First-principles data

Task: estimate the DFT-r2SCAN result for Sn2CaSe3 (No. 12) (remark: doubtful).
Answer: m_e* 0.18 m_e

Q: What does PET-OMAD-S (machine-learned potential) give for a neutral Sr vacancy in Sr2PtH4 (I4/mmm) (35-atom cell, from the pure elements)?
A: The formation energy E_f is 5.19 eV.

Q: What does DFT-r2SCAN give for neutral interstitial H in Al6InP4As3 (No. 160) (42-atom simulation cell)?
A: The largest displacement of a host atom is 0.319 Å.

Task: estimate the DFT (LDA) result for substitutional Hf on the Ca site in Bi2Pd4Ca (No. 136) (substituted fraction x = 1/4).
Answer: DOS within ~0.4 eV of E_F 0.526 states/eV per atom

Q: What does BEEF-vdW give for the molybdenum phosphide(110) surface (No. 109) (4.5 Å thick)?
A: The DOS within ~0.2 eV of E_F is 0.985 states/eV per atom.

Task: estimate the r²SCAN+D3(BJ)-ATM result for the Zr2O(001) surface (No. 58) (9.6 Å thick).
Answer: surface energy σ 2.05 J/m²

Task: estimate the DFT-r2SCAN result for a neutral Cu vacancy defect in Cu2LaO4 (No. 88) (28 atoms per supercell, pure elements as reference).
Answer: formation energy E_f 3.16 eV

Q: What does DFT-r2SCAN give for the Ni2As(111) surface (No. 225) (15.6 Å thick)?
A: The average nearest-neighbor distance ⟨d_NN⟩ is 2.299 Å, the height difference between the highest and lowest nuclei in the film is 13.05 Å and the shortest nearest-neighbor distance is 2.233 Å.

Task: estimate the DFT-PBEsol result for Sb substituting for Te in Mg2CdHgTe4 (I-4) (1 in 16) (remark: doubtful: the moment doesn't fit the electron count, so bands are partly filled on this k-mesh).
Answer: total spin moment m_s of the cell 0.773 μ_B and highest spin moment of any atom 0.184 μ_B

Task: estimate the DFT-PBEsol result for Al2InPSb2 (No. 156).
Answer: lowest zone-center optical phonon frequency (negative if imaginary) 35.29 1/cm

Q: What does DFT-HSE06 give for a (001) thin film of Ir2ZrSi (thickness t ≈ 10 Å (ordered-cell indices), Co substitution at the outermost Ir sites)?
A: The calculated VBM–CBM gap is 0.00 eV.

Q: What does DFT-HSE06 give for Ge substituting for Ga (site 3 of 4) in CdGa5Al5O16 (Cm) (1 in 5) (remark: doubtful: it includes the strain energy of another functional's geometry)?
A: The energy of substitution is 2.89 eV.

Q: What does DFT-r2SCAN give for a neutral Nb-on-Hf antisite defect in NbHf2C3 (No. 139) (30-atom simulation cell)?
A: The average nearest-neighbor outward relaxation at the defect site is -0.021 Å and the largest displacement of a host atom is 0.022 Å.

Task: estimate the HSE06+D3(BJ) result for substitutional Te on the I site in bismuth selenoiodide (No. 11) (substituted fraction x = 1/8) (remark: doubtful: a missing or small moment may come from starting with too little spin, or none).
Answer: calculated largest E_g near the Fermi energy 1.586 eV, total spin moment m_s of the cell 0.000 μ_B and highest spin moment of any atom 0.000 μ_B
In the lab, undoped BiSeI (SbSI type, Pnma) shows a band gap of 1.32 eV.

Q: What does DFT-PBEsol give for the Cu2CaSi(10-10) surface (No. 194) (10.5 Å thick)?
A: The workfunction is 3.51 eV.

Task: estimate the PET-OMAD-S (machine-learned potential) result for PbCs2Cl2Br2 (No. 139).
Answer: V/N 39.9 Å³/atom

Task: estimate the BEEF-vdW result for a neutral Fe vacancy defect in Cu3Fe4LaO12 (No. 204) (40-atom simulation cell).
Answer: DOS within ~0.4 eV of E_F 0.366 states/eV per atom, DOS spin polarization near E_F -23.04 %, total spin moment m_s of the cell 19.53 μ_B and highest spin moment of any atom 3.513 μ_B

Task: estimate the TASK result for substitutional Sb on the S site (site 1 of 4) in HgAgPS4 (No. 7) (substituted fraction x = 1/16).
Answer: total spin moment m_s of the cell 1 μ_B and highest spin moment of any atom 0.325 μ_B

Q: What does DFT-r2SCAN give for the Sc3CAs(100) surface (No. 63) (3.5 Å thick)?
A: The surface energy σ is 1.37 J/m².

Q: What does DFT-PBEsol give for the Ru3Nb2Ti(10-10) surface (No. 164) (15.2 Å thick) (remark: doubtful: the cells may differ in a second way, such as a distortion that only some of them made, so their differences needn't come from the stated change)?
A: The workfunction is 3.92 eV.

Q: What does TPSSh give for Cl substituting for O (site 5 of 5) in SrBiAsO5 (P-1) (1 in 30)?
A: The calculated energy separation between the highest filled and lowest empty states is 1.592 eV, the total spin moment m_s of the cell is 1 μ_B and the highest spin moment of any atom is 0.255 μ_B.

Task: estimate the PET-MAD-S 1.6 (machine-learned potential) result for the Ta3Ge2(100) surface (No. 127) (10.2 Å thick).
Answer: surface energy σ 2.32 J/m²

Task: estimate the rVV10 result for ruthenium(III) iodide (No. 162).
Answer: DOS within ~0.2 eV of E_F 1.108 states/eV per atom, DOS spin polarization near E_F -26.90 % and highest spin moment of any atom 0.512 μ_B

Q: What does r²SCAN+rVV10 give for Cu substituting for Ta (site 2 of 2) in TaSe3 (P21/m) (1 in 8)?
A: The DOS within ~0.4 eV of E_F is 0.191 states/eV per atom.